compound; space group; system; functional; electron affinity (EA) [eV]; experimental value
Li2PbF6(11-20); P-31m, No. 162; 7.6-Å-thick slab; PBEsol; 7.3; -
SiSSe; P21/c; sheet, 1 layer; LAK; 3.0; -
Cd3SSe2(10-10); P63mc, No. 186; 7.3-Å-thick slab; LDA; 4.6; -
AgSbS2(010); P2/c, No. 13; 11.4-Å-thick slab; LDA; 4.1; -
RbKCl2(110); Fm-3m, No. 225; 5.4-Å-thick slab; OFR2; 1.0; -
CdS(11-20); R3m, No. 160; 10.3-Å-thick slab; r2SCAN+D3(BJ); 4.2; CdS (P63mc): electron affinity = 4.5 eV
Tl2PtCl5Br; I4mm; (100) surface, 10.4 Å film; LDA; 5.5; -
HgZnS2; -; film with its surfaces parallel to the (110) planes, ca. 8 Å thick, in the ordered crystal's own setting; HSE06; 4.0; -
Be3ZnO4(100); I-42m, No. 121; 10.0-Å-thick slab; r2SCAN; 6.1; -
In2SnO5(001); Cmcm, No. 63; 5.2-Å-thick slab; r2SCAN; 4.4; -
Ba2PdO3(001); Immm, No. 71; 19.8-Å-thick slab; r2SCAN; 2.1; -
BeCd2SeTe2(010); Imm2, No. 44; 8.5-Å-thick slab; TASK; 2.8; -
BaMg2Bi2(101); I4/mmm, No. 139; 13.2-Å-thick slab; HSE06; 3.5; -
KGdTe4(100); P4/nbm, No. 125; 10.1-Å-thick slab; HSE12s; 3.7; -
AcZnPO(100); P4/nmm, No. 129; 10.2-Å-thick slab; r2SCAN; 2.6; -
NaMg2InSe4; I-42m; (100) surface, 15.6 Å film; PBEsol; 4.3; -